DFT results

compound	space group	case	functional	remark	result
the gas-phase dissociative electron attachment e⁻ + PhCF3 → C7H4F3⁻ (SMILES FC(F)(F)c1[c]cccc1) + H	-	parent molecule: trifluoromethylbenzene	r²SCAN-D4//ωB97X-D3(BJ)	not checked against measurements	thermodynamic threshold (T = 0 K) 3.11 eV
bare Mo(110)	-	one impact of a neutral 15 eV Ar atom, incident along the normal, aimed at a point 0.1 Å from the middle of the widest gap between the top atoms, on a line that passes 1.56 Å from Mo at the top and 1.72 Å from Mo at the top, slab at 0 K, at the moment of the greatest force on the projectile	r2SCAN	not checked against measurements; one trajectory, not a mean	relative potential energy (reference: substrate at rest, projectile far from the surface) 10.32 eV
amorphous Ga2O3 (a-Ga2O3)	-	Ga atom (bonded to 4 O; 3.20 Å from the defect) at interstitial H (charge -1; as a hydroxyl; nearest metals Ga at 2.4 Å, Ga at 2.4 Å, Ga at 2.5 Å, Ga at 2.8 Å and Ga at 3.2 Å)	LAK on r²SCAN geometries	such values missed their lab check; a learned potential made the glass; metals trap two of the electrons, and in HSE06 such forms are almost never as stable as charge +1; includes a lasting rearrangement of the glass	⁷¹Ga quadrupolar coupling constant C_Q 9.7 MHz
excess Na atom in BPSG with B:P:Si = 3:2:14	-	in charge state +1, E_F = (E_VBM + E_CBM)/2, averaged over the most favourable site per cell	DD-PBE0 on r²SCAN geometries	not checked against measurements; the glass is a bond-switching model	solution energy (atomic Na reference) -4.00 eV
hexagonal Mo-Sn compound MoSn2	P6222	r2SCAN lattice parameters and atomic positions	r²SCAN + Boltzmann transport with a constant mean free path	not checked against measurements	orbital MR (B ⊥ I, Bλ = 100 T nm, three-axis average) 2.3 %; orbital MR (B ⊥ I, Bλ = 1000 T nm, three-axis average) 74 %; three-axis-averaged longitudinal orbital magnetoresistance at Bλ = 100 T·nm 0.83 %; three-axis-averaged longitudinal orbital magnetoresistance at Bλ = 1000 T·nm 17 %
clean (110) surface of tungsten	-	inhibitor layer of octylphosphonic acid (bound by OctPO3H2 → PC8H18O3* + ½ H2), 1.48 nm² supercell	rev-vdW-DF2//r²SCAN+rVV10	r2SCAN+rVV10 missed its lab check on layers' densities and losses	differential adsorption reaction energy per molecule, 0 → 0.7 molecules/nm² (negative = exothermic) -2.99 eV; differential adsorption reaction energy per molecule, 0.7 → 1.3 molecules/nm² (negative = exothermic) -3.19 eV; differential adsorption reaction energy per molecule, 1.3 → 2 molecules/nm² (negative = exothermic) -2.79 eV; differential adsorption reaction energy per molecule, 2 → 2.7 molecules/nm² (negative = exothermic) -2.58 eV; differential adsorption reaction energy per molecule, 2.7 → 3.4 molecules/nm² (negative = exothermic) -3.38 eV; differential adsorption reaction energy per molecule, 3.4 → 4 molecules/nm² (negative = exothermic) -4.01 eV
amorphous InGaZnO4 quenched at 270 K/ps	-	Ga atom (bonded to 4 O at 1.80 to 1.92 Å), quenched, defect-free, sample ID 5	r2SCAN	such values missed their lab check; a learned potential made the glass; the sign means little, as η is near 1	⁷¹Ga quadrupolar coupling constant C_Q -15.8 MHz; quadrupolar asymmetry parameter η_Q 0.98
wurtzite-type ZnO with magnesium substituted on 33.3% of the cation sites	-	(0001)-oriented film at +3% biaxial strain, single Zn32Mg16O48 special quasirandom structure	r²SCAN+rVV10	-	average volume per cation 23.86 Å^3; c/a ratio 1.484; mean internal coordinate u 0.4032; average in-plane normal stress, (σ_1 + σ_2)/2, tension positive 5.2 GPa
orthorhombic (Pca2_1) Hf0.5Zr0.5O2(001) ferroelectric capacitor with Mo(110) electrodes at zero bias	-	8 cation planes thick, ordered alloy, bcc Mo strained to fit the film, abrupt single-domain model, polarization counted from cubic fluorite, with 1 O removed for each outermost cation at its top interface, polarized toward the top interface	RPBE on r²SCAN+rVV10 geometries	not checked against measurements	out-of-plane electric field in the film (negative when opposite to the polarization) -5.2 MV/cm
clean (111) surface of copper	-	tetrakis(tert-butoxo)hafnium adsorbed on a full inhibitor layer of butanethiol (bound by BuSH → C4H9S* + ½ H2; 6.1 per nm²), less one molecule per cell,, 1.48 nm² supercell	r²SCAN+rVV10	-	shortest distance from the molecule's Hf to an inhibitor's H 2.97 angstrom; height of the precursor Hf atom above the topmost heavy atom of the undisturbed layer 3.1 angstrom; net Bader charge on the adsorbed molecule 0.02 e
reaction CO(g) → 1/2 C(s) + 1/2 CO2(g)	-	-	optB88-vdW//rev-vdW-DF2	not checked against measurements	ΔE_elec of reaction -1.21 eV; reaction Gibbs energy at 200 °C with all gaseous species at partial pressures of 1 bar -0.71 eV; reaction Gibbs energy at 300 °C with all gaseous species at partial pressures of 1 bar -0.62 eV; reaction Gibbs energy at 400 °C with all gaseous species at partial pressures of 1 bar -0.53 eV
V_O in a-In-Ga-Zn-O (In:Ga:Zn = 1:1:2)	-	site average	DD-PBE0	a learned potential made the glass; not checked against measurements; some of its traps are shallow in r2SCAN, and may ionise in a larger cell	E_CBM - E(0/2+) 0.46 eV; energy of the conduction band minimum relative to the (+2/0) transition level, after any downhill hop at each charge 0.37 eV; E_C − ε(+2/0), both charge states at one site 0.53 eV